We ran r²SCAN on Sc7Ru3 (C2/m) and found that its cell volume per atom is 19 Å³ per atom.
We ran r²SCAN on YRh$_6$Ge$_4$ (P$\bar{6}$m2, no. 187) and found that its occupation n_4d per Y atom is 2.0, its occupied Y 4d band centre relative to E$_F$ is -2.90 eV, its occupation n_4d per Rh atom is 8.4, its occupied Rh 4d band centre relative to E$_F$ is -2.69 eV, its occupation n_4s per Ge atom is 1.3 and its occupied Ge 4s band centre relative to E$_F$ is -9.51 eV.